formula & space group & case & expt. & method & remark & result \\
\hline
Al$_2$GaNP$_2$ & P3m1, no. 156 & - & - & MACE-MPA-0 (machine-learned potential) & - & min. optical phonon freq. at Γ (imag. as negative) 92.14 cm^-1 \\
N$_4$NbSc$_3$ & Pm$\bar{3}$m, no. 221 & - & - & PBE & - & min. optical phonon freq. at Γ (imag. as negative) 219.1 cm^-1 \\
C$_2$PtRb$_2$ & P$\bar{3}$m1, no. 164 & using the Cs$_2$PtC$_2$ cell parameters & - & PBE & - & min. optical phonon freq. at Γ (imag. as negative) 28.49 cm^-1 \\
CdS & P6$_3$mc, no. 186 & using the CdSe cell parameters & - & LDA & - & min. optical phonon freq. at Γ (imag. as negative) 50.65 cm^-1 \\
SSeZr & P$\bar{3}$m1, no. 164 & - & - & rev-vdW-DF2 & - & min. optical phonon freq. at Γ (imag. as negative) 28.33 cm^-1 \\
Zn3Ge3P4F4 & Imm2 & - & - & SevenNet-0 (machine-learned potential) & doubtful: it relaxed to a cell whose proportions differ from the given one's by over 8% & min. optical phonon freq. at Γ (imag. as negative) -30.36 cm^-1 \\
GeO$_8$SiSn$_2$ & Cmm2, no. 35 & - & - & rigid-ion Morse (force field) & - & min. optical phonon freq. at Γ (imag. as negative) 181.1 cm^-1 \\
NiCu2 & I4/mmm & - & - & MEAM (force field) & - & min. optical phonon freq. at Γ (imag. as negative) 140.8 cm^-1 \\
InN$_6$Sc$_5$ & P$\bar{3}$m1, no. 164 & - & - & PBEsol & - & min. optical phonon freq. at Γ (imag. as negative) 91.49 cm^-1 \\
NbRu$_4$TaTi$_2$ & Pmmm, no. 47 & - & - & PET-MAD-S 1.6 (machine-learned potential) & - & min. optical phonon freq. at Γ (imag. as negative) 103.0 cm^-1 \\
Ruddlesden-Popper Sr2SnO4 & I4/mmm & -2.4% biaxial strain in the (100) plane & - & SevenNet-0 (machine-learned potential) & - & min. optical phonon freq. at Γ (imag. as negative) 74.99 cm^-1 \\
Al$_2$Rh & P4/mmm, no. 123 & +2.25% shear, axes [100] and [001] & - & PET-OMat-S (machine-learned potential) & - & min. optical phonon freq. at Γ (imag. as negative) 180.9 cm^-1 \\
w-BN & P63mc & +2.4% uniaxial strain along [1-100] & unstrained BN (phase not stated): refractive index 2.1 (long-wavelength electronic limit); unstrained BN (zincblende, F-43m): electronic permittivity 4.5 & PBE & - & min. optical phonon freq. at Γ (imag. as negative) 469.1 cm^-1; mean high-frequency relative permittivity 4.641; isotropically averaged refractive index n(λ → ∞) 2.154 \\
AgNiZr$_2$ & P4/mmm, no. 123 & - & - & PBEsol & - & min. optical phonon freq. at Γ (imag. as negative) 100.1 cm^-1 \\
Ge$_4$SiSn & P3m1, no. 156 & biaxial ε$_∥$ = -1.5%, (11$\bar{2}$0) plane & - & PBE & - & min. optical phonon freq. at Γ (imag. as negative) 43.61 cm^-1 \\
B$_2$C$_2$InLi & Imm2, no. 44 & - & - & PET-OMAD-S (machine-learned potential) & - & min. optical phonon freq. at Γ (imag. as negative) -44.70 cm^-1 \\